DFT results

| Compound | Space group | Case | Method | Remark | Result |
|---|---|---|---|---|---|
| isolated Ti adatom on Ta(110) under 1.5% biaxial compressive strain | - | - | r2SCAN+rVV10 | functionals disagree on its spin | distance to the nearest Ta atom (at its lowest site) 2.64 Å; height above the clean surface's outermost atom (at its lowest site) 2.00 Å; Bader charge (at its lowest site) 0.56 e; magnitude of its Hirshfeld spin moment (at its lowest site) 1.64 μB |
| β-Ga2O3 | C2/m | C on O's site, on the 4i site with 3 Ga neighbours at a mean 1.87 Å | r2SCAN with HSE06 band edges | - | highest stable charge 6 e |
| step HCOOH* → HCO* + OH* on the (211) surface of iridium precovered with 1.6 (Cp) per nm² | - | supercell area of 1.82 nm² | r2SCAN+rVV10//rev-vdW-DF2 | the same calculation in rev-vdW-DF2 missed its lab check on clean surfaces' barriers; any barrier to entering the layer is left out | energy of the transition state relative to the gas-phase reactant -0.89 eV |
| amorphous In-Ga-Zn oxide (In:Ga:Zn = 1:3:6) | - | O atom (bonded to 1 Ga and 2 Zn; 2.86 Å from the defect) at two interstitial H from a split H2 (charge 0; as one H on metal and a hydroxyl; the metals nearest to either H are Zn at 1.7 Å, Zn at 1.8 Å, Ga at 2.3 Å, Zn at 2.5 Å and In at 2.7 Å) | r2SCAN meta-GGA | not checked against measurements; a learned potential made the glass; with the core hole its sign may differ | initial-state O 1s binding-energy shift (relative to its element's mean in the defect-free film) -0.49 eV; initial-state O 1s binding-energy shift (relative to the same atom without the defect) 0.34 eV |